Calculated properties

| Crystal | Symmetry | Case | Theory | Remark | Result |
|---|---|---|---|---|---|
| gas-phase dissociative ionization e⁻ + Ga(allyl)Me2 → Ga(allyl)Me⁺ + CH3 + 2 e⁻ | - | - | CCSD(T)//ωB97X-D3(BJ) | not checked against measurements | thermodynamic energy threshold E_thr at 0 K 9.16 eV |
| CH3/Pt(111) | - | 1.29 nm² cell | optB88-vdW//rev-vdW-DF2 | - | integral adsorption energy per adsorbate at 0.8 nm⁻² (negative if bound) -2.25 eV; integral adsorption energy per adsorbate at 3.1 nm⁻² (negative if bound) -2.24 eV; integral adsorption energy per adsorbate at 4.7 nm⁻² (negative if bound) -2.22 eV; integral adsorption energy per adsorbate at 6.2 nm⁻² (negative if bound) -2.18 eV; integral adsorption energy per adsorbate at 7.8 nm⁻² (negative if bound) -2.09 eV; integral adsorption energy per adsorbate at 9.3 nm⁻² (negative if bound) -1.94 eV |
| reduced-density amorphous InGaZnO4 (ρ = 5.53 g cm⁻³) | - | O atom (bonded to 3 In and 1 Zn; 3.71 Å from the defect) at an O vacancy (charge 0; the missing O was bonded to 3 In and 1 Ga; nearest metals In at 2.2 Å, Ga at 2.2 Å, In at 2.4 Å, In at 2.8 Å and In at 3.0 Å) | LAK on r²SCAN geometries | such values missed their lab check; a learned potential made the glass | ¹⁷O NMR quadrupolar coupling parameter C_Q -1.46 MHz |
| amorphous In2O3 | - | O atom (neighbours In at 2.15 Å (which has 5 O), In at 2.16 Å (4 O), In at 2.23 Å (5 O), In at 2.30 Å (7 O); 2.69 Å from the defect) at an O vacancy holding two H (charge 0; as two H on metals; the missing O was bonded to 4 In; nearest metals In at 2.1 Å, In at 2.4 Å, In at 2.7 Å, In at 2.8 Å and In at 3.5 Å) | LAK on r²SCAN geometries | such values missed their lab check; a learned potential made the glass; includes a lasting rearrangement of the glass | ¹⁷O NMR quadrupolar coupling parameter C_Q -2.49 MHz; electric-field-gradient (EFG) asymmetry η 0.76 |
| SiO2/Si(110) stack (structure 2) | - | Si dangling bond (backed by three O) (charge 0; spin moment 1 μB; 3.5 Å into the amorphous SiO2 from the interface; nearest its centre are Si at 0.0 Å, O at 1.6 Å and O at 1.6 Å) in a stack | PBEsol on HSE06 geometries | atoms' shifts narrowly missed their lab check; one small model of the interface | defect-induced O 1s core-level binding-energy shift without final-state effects, for an individual atom 3.4 Å from the defect centre 0.01 eV; defect-induced O 1s core-level binding-energy shift without final-state effects, for an individual atom 3.5 Å from the defect centre -0.01 eV; average initial-state O 1s BE shift due to the defect for 2 atoms 3.6 Å from its center 0.01 eV; average initial-state O 1s BE shift due to the defect for 2 atoms 3.7 Å from its center 0.01 eV; defect-induced O 1s core-level binding-energy shift without final-state effects, for an individual atom 3.8 Å from the defect centre 0.01 eV; defect-induced O 1s core-level binding-energy shift without final-state effects, for an individual atom 3.9 Å from the defect centre 0.00 eV |
| AlMe2Cl-adsorbed Si(111) slab with one Cl atom on each top Si atom | - | coverage 0.87 per nm², intact | rev-vdW-DF2//r²SCAN+rVV10 | not checked against measurements; counts from the monomer, though the vapour can be largely dimers | ΔE_ads (negative means binding) -0.35 eV |
| CH3O* ⟶ CH3* + O* at the Ni-terminated (100) facet of δ-phase Ni2Si (lattice constants b < a < c) | - | - | r²SCAN+rVV10//rev-vdW-DF2 | not checked against measurements | surface reaction energy ΔE, each adsorbate in its own cell -0.46 eV |
| Cu-alloyed Mo(110), with a top-layer Cu fraction of 0.25 | - | - | r²SCAN+rVV10 | the added element's arrangement is assumed | d-band centre of top-layer Cu with respect to E_F -2.76 eV; d-band centre of top-layer Mo with respect to E_F -0.18 eV |
| amorphous ternary oxide containing indium and gallium in a mole ratio of 3 to 1 | - | O atom (bonded to 3 Ga; 3.10 Å from the defect) at an O vacancy (charge +2; the missing O was bonded to 1 In and 2 Ga; nearest metals Ga at 2.1 Å, In at 2.3 Å, Ga at 2.8 Å, In at 3.4 Å and Ga at 3.4 Å) | DFT (r2SCAN) | such values missed their lab check; a learned potential made the glass; includes a lasting rearrangement of the glass | ¹⁷O NMR quadrupolar coupling parameter C_Q 3.10 MHz; electric-field-gradient (EFG) asymmetry η 0.83 |
| beta-Si3N4 | P63/m | C on Si's site next to Ti on Si's site, charge 0, Cs symmetry, local vibrational mode: the 2nd highest of 2, mostly of atoms other than the defect's C, in a phonon gap | HSE06 at r²SCAN's lattice | its lab check passed, but had no case like this; may lie within the host's longitudinal optical band | ω_harm 785 cm^-1 |
| amorphous SiOC (9 at.% C, no H, modeled as Si42C10O64) | - | one CO molecule | r²SCAN+rVV10 | not checked against measurements; the glass is a bond-switching model; for the intact gas, which may also react with the glass | E_sol (most stable site, vs. free gas, < 0 if bound, median of 5 cells) -0.34 eV; incorporation energy with zero-point correction at the most stable site (from the free gas, negative if exothermic, median over 5 cells) -0.32 eV |
| gas-phase proton-transfer reaction RhCl(CO)2 + HI → RhI(CO)2 + HCl | - | - | r²SCAN-D4//ωB97X-D3(BJ) | the same calculation in ωB97M-V missed its lab check on transition metals' reaction enthalpies | reaction enthalpy ΔH_r (298 K) -27.6 kJ/mol |
| the aqueous cleavage of the Ge-Ge bond of GeH2F-GeH3 (a cluster model of germanium) by HF2⁻ | - | 3 further explicit waters, etchant at 1 mol/L, associative path | ωB97M-V/SMD//B3LYP-D4 | this method missed its lab check | Gibbs free energy of the reactant complex relative to the separated reactants at 25 °C 28.5 kJ/mol; Gibbs energy change from the separated reactants to the first intermediate (adduct) at 25 °C 27.5 kJ/mol; Gibbs energy of the second transition state relative to the separated reactants (Ge-F forms, Ge-Ge breaks and H transfer, 25 °C) 130.2 kJ/mol; Gibbs free energy of the second intermediate (bond cleaved, new group on the central atom) relative to the separated reactants at 25 °C 118.8 kJ/mol; free energy of the H-transfer transition state TS3 relative to the isolated reactants at 25 °C 121.2 kJ/mol; Gibbs free energy of the product complex relative to the separated reactants at 25 °C -4.0 kJ/mol |
| free pair of neutral neon atoms | - | lowest electronic state found, spin-unrestricted | scalar-relativistic PBE0 | unlike r2SCAN's | excess of α over β electrons at an interatomic distance of 0.4 Å 0.00 |
| La-substituted AlN in the layered hexagonal phase, kept flat, with La at 16.7% cation-site occupancy | - | clamped to the wurtzite phase's (0001) plane at +1% biaxial strain, one quasi-random Al40La8N48 cell | DFT-LDA | not checked against measurements | ΔE vs. wurtzite film 384.7 meV per formula unit |
| unsupported 8-cation-layer (111) slab cleaved from ferroelectric o-ZrO2 (Pca21) | - | polar axis c, with 4 H2O taken up on each face and 1 × (H⁺ taken off on the positive face and H⁺ added on the negative face) per 46 Å² cell | r²SCAN+rVV10 | not checked against measurements | diagonal component of the surface stress tensor along the 7.17 Å cell edge (tension positive) 1.17 N/m; surface stress f_⊥ (perpendicular to the 7.17 Å cell edge, positive for tension) 0.74 N/m; shear surface stress abs(f_12) (axis 1 along the 7.17 Å lattice vector) 0.01 N/m |
| wurtzite GaN with 25% In on the cation sublattice | - | stress-free, one quasi-random Ga36In12N48 cell | r²SCAN+rVV10 | not checked against measurements | k_t² 2.5 % |
| surface reaction CH3CH2CH2CH3_ads → CH3CH2CH2CH2_ads + H_ads on single-crystal Ru(0001) | - | - | r²SCAN+rVV10//rev-vdW-DF2 | the same calculation in rev-vdW-DF2 missed its lab check | transition-state energy relative to the adsorbed reactant 0.63 eV; TS energy vs. gas-phase reactant -0.07 eV |
| reaction Ti(CH3CH(CH3)O)3(NH3)* → Ti(CH3CH(CH3)O)2(NH3)* + CH3CH(CH3)O* on N/Ti-terminated TiN(100) | - | - | r²SCAN+rVV10//rev-vdW-DF2 | the same calculation in rev-vdW-DF2 missed its lab check | transition-state energy relative to the adsorbed reactant 1.36 eV |
| dissociative attachment process e + CH2ClBr → H⁻ + CHClBr in the gas phase | - | - | PBE0-D3(BJ)//ωB97X-D3(BJ) | not checked against measurements | thermodynamic energy threshold E_thr at 0 K 3.33 eV |
| one O atom on free-standing monolayer h-BN with a single B vacancy | - | - | rev-vdW-DF2 on r²SCAN+rVV10 geometries | r2SCAN+rVV10 missed the one such barrier measured; a lower path may be missing; only between two bound sites, not for getting free; leaving the opening costs more; partly strain, at r2SCAN+rVV10's lattice constant | penetration barrier through the sheet from the landing site 0.51 eV |
| Ga2O3 in the amorphous state | - | O atom (neighbours Ga at 1.87 Å (which has 4 O), Ga at 1.91 Å (4 O), Ga at 1.94 Å (4 O); 2.06 Å from the defect) at an O vacancy (charge +2; the missing O was bonded to 3 Ga; nearest metals Ga at 1.9 Å, Ga at 2.0 Å, Ga at 2.1 Å, Ga at 2.7 Å and Ga at 2.9 Å) | LAK with a full core hole on r²SCAN geometries | such values missed their lab check; a learned potential made the glass | O K-edge absorption onset shift relative to the same atom without the defect -0.44 eV; O K-edge XAS centroid shift vs. the same atom in the defect-free structure -0.33 eV |
| methylated amorphous SiO2 with 2.8 × 10¹⁴ Si-CH3/cm² and 1.4 × 10¹⁴ OH/cm² (SiOCH model) | - | reaction MoOF4 → MoOF3* + F* (opening one of the surface's Si-O bonds), 1.45 nm² cell | ωB97M-V//r²SCAN+rVV10 | r2SCAN+rVV10 missed its lab check on barriers; a higher saddle may lie on the way; one patch of a glass that a learned potential made; the slab may have a lower form | activation energy E_a referenced to the adsorbed state 1.10 eV; TS energy relative to separated reactants 0.20 eV |
| h-BN | P6_3/mmc | hydrogen–vacancy complex (H_{i}–V_{B}), at the measured lattice, charge -1, spin 1/2, about C2v symmetry, nucleus: B with 3 N at 1.41 to 1.48 Å, 1.41 Å from the atom with the most spin, mean of 2 alike | hybrid DFT (HSE06) | in a test radical the isotropic part was over 25% off the all-electron value | principal ¹¹B hyperfine coupling constant of smallest magnitude 2.18 MHz; principal ¹¹B hyperfine coupling constant with the second-largest absolute value 4.52 MHz; largest-magnitude principal value of the ¹¹B hyperfine tensor 19.0 MHz; core-polarization correction to the ¹¹B Fermi-contact hyperfine coupling -0.30 MHz |